crystal & symmetry & case & functional & remark & result \\
\hline
RhCsSe2 (11-20) & P-3m1, No. 164 & d_slab = 7.7 Å & vdW-DF2 & - & electron affinity (EA) 3.17 eV \\
InPdPtLa & - & (10-10)-oriented film, film thickness ~8 Å & GGA-PBEsol & - & calculated electronic band gap 0.00 eV \\
La8As3PSe4 & R-3m, No. 166 & - & r²SCAN & - & density of states within about 0.4 eV of the Fermi energy 0.421 states/eV per atom \\
Fe3Al2 & Fdd2 & (100) surface, 4.3 Å film & r²SCAN & doubtful: the cell's symmetry or starting geometry may have kept it from a lower structure & work function Φ 4.53 eV \\
FeCo8Ni3 & P-31m & (10-10) surface, 3.7 Å film & HSE & doubtful: it includes the strain energy of another functional's geometry & surface energy σ 1.85 J/m2 \\
InGeS3 & C2/m, No. 12 & ultrathin sheet, 1-layer-thick film & MS-PBEl & - & calculated direct gap Eg,dir 1.466 eV \\
Sn3AsTe2 & C2/m, No. 12 & - & GGA-PBEsol & - & unit cell dimension a 13.81 Å; b 6.052 Å; unit cell dimension c 4.253 Å; D_calc 6.740 g/cm^3; mean distance to the closest neighbouring atom 2.951 Å; conventional unit cell angle β 107.9 ° \\
NbW3Se7Te & P3m1 & P substituting for Se (site 4 of 7), 1 in 21 & DFT-LDA & - & density of states within about 0.4 eV of the Fermi energy 0.266 states/eV per atom \\